ScV₂N₂I in No. 187 / SCAN / electronic density of states near the Fermi level (within about 0.2 eV) 0.690 states/eV per atom